DFT results

r²SCAN run on GaN, (10-10) surface, GaN termination above GaN finished: unoccupied surface-state depth (Ec − Ess) = 0.17 eV, isotropic surface stress f (tensile positive) = -1.5 N/m